First-principles data

DFT (r2SCAN) predicts that SiO₂ [P4₁2₁2, no. 92] (tetragonal α-cristobalite, [100] tension, other five stress components relaxed) has a strain perpendicular to both the pulling direction and [010] at 17.5% axial extension of -5.9 %, a strain perpendicular to both the pulling direction and [010] at 20% axial extension of -7.9 %, a strain perpendicular to both the pulling direction and [010] at 22.5% axial extension of -9.9 %, a strain perpendicular to both the pulling direction and [010] at 25% axial extension of -11.9 %, a strain perpendicular to both the pulling direction and [010] at 27.5% axial extension of -13.8 % and a strain perpendicular to both the pulling direction and [010] at 30% axial extension of -15.7 %. DFT (r2SCAN) gives an ordered alloy formed by replacing 1 out of every 8 N atoms with S in TiN [Fm3̄m, no. 225] (neutral Ti8N7S cell of symmetry Fm-3m, in tension along [100], other stresses relaxed) a transverse strain ε_[010] under an applied tensile strain of 15% of -2.2 %, a transverse strain ε_[010] under an applied tensile strain of 17.5% of -2.5 % and a transverse strain ε_[010] under an applied tensile strain of 20% of -2.8 %. DFT (r2SCAN) predicts that TiAl [P4/mmm] (L10 structure, in compression along [001], other stresses relaxed) (remark: past the first instability in r2SCAN) has a transverse strain ε_[100] under an applied compressive strain of 12% of 5.1 % and a transverse strain ε_[100] under an applied compressive strain of 14% of 6.3 %. DFT (r2SCAN) gives an ordered alloy formed by replacing 1 out of every 16 Mo atoms with S in Mo [Im3̄m, no. 229] (Mo₁₅S (P4mm), uncharged cell, stretched in the [100] direction with all other strains free to relax) (remark: the cell distorts with no load, and only one orientation of that was followed) a strain perpendicular to both the pulling direction and [010] at 1% axial extension of -0.2 %, a strain perpendicular to both the pulling direction and [010] at 2.5% axial extension of -0.6 %, a strain perpendicular to both the pulling direction and [010] at 5% axial extension of -1.2 %, a strain perpendicular to both the pulling direction and [010] at 7.5% axial extension of -1.7 %, a strain perpendicular to both the pulling direction and [010] at 10% axial extension of -2.3 % and a strain perpendicular to both the pulling direction and [010] at 12.5% axial extension of -2.9 %. DFT (r2SCAN) predicts that AlSb [F4̄3m, no. 216] (tensile axis ∥ [110], all other σij = 0) has a transverse strain ε_[001] under an applied tensile strain of 30% of -23.2 %. DFT (r2SCAN) gives ZnO [P6₃mc, no. 186] (wurtzite-type, compressed along [21̄1̄0] with transverse and shear stresses relaxed to zero) (remark: past the first instability in r2SCAN) a transverse strain ε_[0001] under an applied compressive strain of 26% of 5.0 %, a transverse strain ε_[0001] under an applied compressive strain of 28% of 5.3 % and a transverse strain ε_[0001] under an applied compressive strain of 30% of 5.6 %. DFT (r2SCAN) predicts that HfSi₂ [Cmcm, no. 63] (C49 (axes c < a < b), relaxed uniaxial tension in the [100] direction) (remark: past the first instability in r2SCAN) has a transverse strain ε_[010] under an applied tensile strain of 25% of -9.0 %. DFT (r2SCAN) predicts that RhAl [Pm3̄m, no. 221] (tensile axis ∥ [100], all other σij = 0) has a transverse strain ε_[010] under an applied tensile strain of 1% of -0.3 %, a transverse strain ε_[010] under an applied tensile strain of 2.5% of -0.8 %, a transverse strain ε_[010] under an applied tensile strain of 5% of -1.7 %, a transverse strain ε_[010] under an applied tensile strain of 7.5% of -2.5 %, a transverse strain ε_[010] under an applied tensile strain of 10% of -3.2 % and a transverse strain ε_[010] under an applied tensile strain of 12.5% of -3.9 %. DFT (r2SCAN) predicts that MgF₂ [P4₂/mnm, no. 136] (rutile-type, tension parallel to [001] (other stress components fully relaxed)) has a transverse strain ε_[100] under an applied tensile strain of 1% of -0.3 %, a transverse strain ε_[100] under an applied tensile strain of 2.5% of -0.7 %, a transverse strain ε_[100] under an applied tensile strain of 5% of -1.3 %, a transverse strain ε_[100] under an applied tensile strain of 7.5% of -2.0 %, a transverse strain ε_[100] under an applied tensile strain of 10% of -2.5 % and a transverse strain ε_[100] under an applied tensile strain of 12.5% of -3.1 %. DFT (r2SCAN) predicts that W₅Si₃ [I4/mcm, no. 140] (W₅Si₃-type, uniaxial tension along [001], other stress components relaxed) (remark: past the first instability in r2SCAN) has a strain perpendicular to both the pulling direction and [100] at 7.5% axial extension of -1.7 %, a strain perpendicular to both the pulling direction and [100] at 10% axial extension of -2.2 %, a strain perpendicular to both the pulling direction and [100] at 12.5% axial extension of -2.7 %, a strain perpendicular to both the pulling direction and [100] at 15% axial extension of -3.2 %, a strain perpendicular to both the pulling direction and [100] at 17.5% axial extension of -3.6 % and a strain perpendicular to both the pulling direction and [100] at 20% axial extension of -4.0 %.